Er(ClO₄)₃ [P6₃/m, no. 176] was studied in HSE06 hybrid DFT (remark: 4f levels left out), where its calculated least direct gap equals 7.33 eV. Within r2SCAN meta-GGA, InAl₂CrS₆ [C2/c, no. 15] is found to have an energy of formation of -1.05 eV per atom. Within r2SCAN+U+rVV10, V₂O₂IBr [Pmm2, no. 25] is found to have a hole density of states mass of 1.9 m_e, an effective density of valence states at 300 K of 6.7e+19 per cm³ and a distance to the next valence band of its spin of 0.51 eV. CaCuGe3 [P2/m] was studied in r2SCAN meta-GGA, where its volume equals 19.2 Å³ per atom. Within r2SCAN+SOC, InZr₂(PO₄)₃ [R3̄c, no. 167] is found to have a valence spin splitting of 0.00 meV, a valence spin splitting coefficient α of 0.00 eV Å, a conduction spin splitting of 0.00 meV and a conduction spin splitting coefficient α of 0.00 eV Å. C₁₀H₅BrCl₂N₂ [P2₁, no. 4] was studied in r2SCAN+SOC, where its r2SCAN gap with the coupling equals 3.62 eV. Within r2SCAN meta-GGA, FePd₅Zn₄ [P4/mmm, no. 123] is found to have a volume of 13.9 Å³ per atom. Within r2SCAN meta-GGA, Ti₃Ag₄ [I4/mmm, no. 139] (remark: metallic, and in good metals electrons carry most of the heat) is found to have a bulk over shear modulus of 2.53, a longitudinal sound speed of 4.86 km/s, a transverse sound speed of 2.47 km/s, a mean sound speed of 2.77 km/s, a Debye temperature of 322 K and a minimum lattice thermal conductivity of 0.83 W/(m K). Ca₂ZnBi₂ [P2₁/c, no. 14] was studied in HSE06 hybrid DFT, where its calculated least direct gap equals 0.62 eV and its calculated band gap with spin-orbit coupling equals 0.00 eV. Within r2SCAN meta-GGA, Hf₃Zr₃NiSb₂ [P6̄2m, no. 189] is found to have a bulk modulus of 128 GPa. Within r2SCAN meta-GGA, Y₈PtAg₂ [C2/m, no. 12] is found to have an electrons per atom (filled shells, Y 4d) of 2.1, a band centre from the Fermi level (filled shells, Y 4d) of -1.40 eV, an electrons per atom (filled shells, Pt 5d) of 8.9, a band centre from the Fermi level (filled shells, Pt 5d) of -3.75 eV, an electrons per atom (filled shells, Ag 4d) of 9.7 and a band centre from the Fermi level (filled shells, Ag 4d) of -5.28 eV. La₆CBi₂ [Fm3̄m, no. 225] was studied in r2SCAN+rVV10, where its interband ε2 (0.5 eV) equals 77, its interband ε2 (0.75 eV) equals 38, its interband ε2 (1 eV) equals 21, its interband ε2 (1.25 eV) equals 15, its interband ε2 (1.5 eV) equals 12 and its interband ε2 (2 eV) equals 10. Mg₄IrPdGe₂ [P6̄m2, no. 187] was studied in r2SCAN meta-GGA, where its permittivity at 633 nm (ε1) equals 2.5 and its permittivity at 633 nm (ε2) equals 21. ZrTaN₃ [Pnma, no. 62] was studied in r2SCAN meta-GGA, where its volume equals 10.7 Å³ per atom. Within HSE06 hybrid DFT, LiPbAs [R3̄m, no. 166] is found to have a calculated band gap of 0.12 eV. Within r2SCAN meta-GGA, YFe2Ni [R-3m] is found to have a plasma frequency of 3.13 eV, a rms Fermi velocity of 2.81 ×10⁵ m/s, a resistivity times mean free path of 17.9 ×10⁻¹⁶ Ω m², a lowest plasma frequency of 3.02 eV, a highest plasma frequency of 3.34 eV and a resistivity times mean free path along best axis of 17.9 ×10⁻¹⁶ Ω m². YSc₂SiC [P4/mmm, no. 123] was studied in r2SCAN meta-GGA, where its nearest neighbours (Sc–C) equals 2.23 Å, its nearest neighbours (Y–C) equals 2.38 Å and its nearest neighbours (Y–Si) equals 3.15 Å. Tl₄AtCl₃ [Cmmm, no. 65] was studied in r2SCAN shifted to the HSE06 gap+SOC, where its refractive index at 589 nm (along a) equals 2.67, its refractive index at 589 nm (along b) equals 2.59 and its refractive index at 589 nm (along c) equals 2.67. MnCoNiSb [F-43m] was studied in r2SCAN meta-GGA, where its interband ε2 (3 eV) equals 16 and its interband ε2 (5 eV) equals 7.7. Within HSE06 hybrid DFT, MoSe₃SBr [P1̄, no. 2] is found to have a calculated band gap of 1.87 eV. Li₆MgCl₈ Suzuki phase was studied in r2SCAN meta-GGA, where its energy of formation equals -2.09 eV per atom. Within r2SCAN meta-GGA, CaRh₂B₂ [I4/mmm, no. 139] is found to have a unscreened plasma energy of free electrons of 2.04 eV, a least unscreened plasma energy over polarisations of 1.57 eV, a lowest plasmon of 13.97 eV, a sunlight absorbed by an opaque piece of 51 %, a daylight through a 10 nm film of 38 % and a width of hyperbolic range of 0.00 eV. Rb₂BeTiSe₄ [Fddd, no. 70] was studied in r2SCAN+rVV10, where its electron density of states mass equals 1.9 m_e, its effective density of conduction states at 300 K equals 6.7e+19 per cm³, its distance to the next conduction band equals 0.00 eV, its hole mass equals 1.1 m_e, its hole density of states mass equals 1.6 m_e and its effective density of valence states at 300 K equals 4.9e+19 per cm³. C₂H₉N₄NaO₃S [P1̄, no. 2] was studied in r2SCAN+SOC, where its valence spin splitting equals 0.00 meV, its valence spin splitting coefficient α equals 0.00 eV Å, its conduction spin splitting equals 0.00 meV and its conduction spin splitting coefficient α equals 0.00 eV Å.